| Compound | Case | Method | Remark | Diffusion jump length λ [Å] | max net atomic shift over the hop (glass atoms only) [Å] | Saddle-point energy of that single hop relative to its higher-energy endpoint (lower-precision settings) [eV] | Activation energy for that single hop out of the deeper well (coarser computational settings) [eV] |
|---|---|---|---|---|---|---|---|
| vitreous Y$_{2}$O$_{3}$ | one He atom, at one cell's bottleneck, in a ring of 3 Y and 3 O atoms, centred 1.93 Å from the nearest atom of the undisturbed glass, closest contact He to O 2.12 Å | r2SCAN+rVV10 | a learned potential made the glass | 6.6 | 0.2 | 0.94 | 1.14 |
| vitreous Zr$_{2}$Al$_{2}$O$_{7}$ | one triplet O2 molecule, at one supercell's bottleneck, with a closest O–Al contact of 1.89 Å and its centre 1.18 Å from the nearest atom of the empty host | r2SCAN+rVV10 | a learned potential made the glass; bonds of the glass change; the search can miss sites where the gas takes an electron or reacts; for the intact gas, which may also react with the glass; the gas is partly an ion, which semilocal DFT favours; some of the gas's spin passes to the glass; a lower path may be missing | 0.8 | 2.2 | 1.07 | 2.13 |
| amorphous GeS2 | one H2O molecule, at one cell's bottleneck, centred 2.45 Å from the nearest atom of the undisturbed glass, closest contact H to S 2.22 Å | r2SCAN+rVV10 | a learned potential made the glass | 5.1 | 0.3 | 0.37 | 0.44 |
| amorphous Si$_{44}$O$_{66}$ cell representing SiOₓ at x = 1.5 | one HF molecule, at one cell's bottleneck, in a ring of 8 Si and 7 O atoms, centred 1.81 Å from the nearest atom of the undisturbed glass, closest contact H to O 1.68 Å | r2SCAN+rVV10 | the glass is a bond-switching model | 3.1 | 0.4 | 0.43 | 0.68 |
| vitreous Al$_{2}$SiO$_{5}$ | one Ne atom, at one cell's bottleneck, in a ring of 4 Al, 2 Si and 6 O atoms, centred 1.43 Å from the nearest atom of the undisturbed glass, closest contact Ne to O 2.23 Å | r2SCAN+rVV10 | a learned potential made the glass | 3.8 | 0.7 | 1.04 | 1.92 |
| vitreous Al$_{3}$O$_{3}$N | one Kr atom, at one cell's bottleneck, in a ring of 5 Al, 3 N and 2 O atoms, centred 1.85 Å from the nearest atom of the undisturbed glass, closest contact Kr to Al 2.33 Å | r2SCAN+rVV10 | a learned potential made the glass; bonds of the glass change; a lower path may be missing | 3.7 | 1.1 | 0.72 | 3.32 |
| vitreous La$_{2}$Si$_{2}$O$_{7}$ | one Ne atom, at one cell's bottleneck, in a ring of 3 La, 1 Si and 4 O atoms, centred 1.3 Å from the nearest atom of the undisturbed glass, closest contact Ne to O 2.42 Å | r2SCAN+rVV10 | a learned potential made the glass; bonds of the glass change | 5.5 | 0.2 | 0.83 | 1.57 |
| vitreous Y$_{2}$Si$_{2}$O$_{7}$ | one He atom, at one cell's bottleneck, in a ring of 3 Y and 3 O atoms, centred 1.88 Å from the nearest atom of the undisturbed glass, closest contact He to O 2.09 Å | r2SCAN+rVV10 | a learned potential made the glass; bonds of the glass change | 6.0 | 0.8 | 0.97 | 1.07 |